Simulation summary

BeB2 (F-43m)
functional: DFT-PBE
mass per unit volume: 2.54 g/cm3
cohesive energy: 5.43 eV atom⁻¹
expt.: BeB2 (phase not stated): density 2.42 g/cm³ (pycnometry)

V₂SiO₅ (Fddd, No. 70)
functional: r²SCAN+U
mass per unit volume: 3.88 g/cm3
energy relative to the most stable decomposition products: -12 meV per atom

VFe (P4mm, No. 99)
functional: DFT-r2SCAN
mass per unit volume: 7.01 g/cm3
energy relative to the most stable decomposition products: 22 meV per atom
cohesive energy: 4.76 eV atom⁻¹
N(EF): 0.51 per eV per atom

LiVF₃ (Fdd2, No. 43)
functional: r²SCAN+rVV10
mass per unit volume: 3.49 g/cm3
cohesive energy: 4.89 eV atom⁻¹

K4(CO3)(O2) (P-1)
functional: DFT-PBEsol
mass per unit volume: 2.25 g/cm3

Ru2MnGe (Fm-3m)
functional: DFT-r2SCAN
mass per unit volume: 10.29 g/cm3
energy relative to the most stable decomposition products: -156 meV per atom
cohesive energy: 5.28 eV atom⁻¹
N(EF): 0.52 per eV per atom

KNbV₂O₈ (C2/m, No. 12)
functional: r²SCAN+rVV10
mass per unit volume: 3.16 g/cm3
energy relative to the most stable decomposition products: 11 meV per atom
cohesive energy: 6.03 eV atom⁻¹

RbSrAs (P4/nmm)
functional: DFT-r2SCAN
mass per unit volume: 3.46 g/cm3
energy relative to the most stable decomposition products: -50 meV per atom
cohesive energy: 2.78 eV atom⁻¹

CsAgO₂ (Cmcm, No. 63)
functional: DFT-r2SCAN
mass per unit volume: 4.68 g/cm3
energy relative to the most stable decomposition products: -38 meV per atom
cohesive energy: 3.07 eV atom⁻¹

Tl2HfSnSe4 (C2/c)
functional: r²SCAN+rVV10
mass per unit volume: 7.74 g/cm3
energy relative to the most stable decomposition products: -4 meV per atom
cohesive energy: 4.10 eV atom⁻¹

EuPt3In (R-3m)
functional: DFT-PBE
mass per unit volume: 14.01 g/cm3
energy relative to the most stable decomposition products: 84 meV per atom
cohesive energy: 4.87 eV atom⁻¹
N(EF): 1.15 per eV per atom

HSF (P21)
functional: r²SCAN+D4
mass per unit volume: 2.35 g/cm3
energy relative to the most stable decomposition products: 413 meV per atom

Tm₃YC₂O₂ (R3m, No. 160)
functional: DFT-r2SCAN
mass per unit volume: 9.28 g/cm3
energy relative to the most stable decomposition products: 21 meV per atom
N(EF): 0.02 per eV per atom

CsAs₂F₇ (C2/m, No. 12)
functional: DFT-r2SCAN
mass per unit volume: 3.75 g/cm3
energy relative to the most stable decomposition products: 20 meV per atom
cohesive energy: 3.71 eV atom⁻¹

Pt₂HfSn (P6₃/mmc, No. 194)
functional: DFT-PBE
mass per unit volume: 15.03 g/cm3
energy relative to the most stable decomposition products: 127 meV per atom
cohesive energy: 5.96 eV atom⁻¹
N(EF): 0.65 per eV per atom

RbFeReO₅ (C2/m, No. 12)
functional: r²SCAN+U
mass per unit volume: 6.02 g/cm3
energy relative to the most stable decomposition products: 171 meV per atom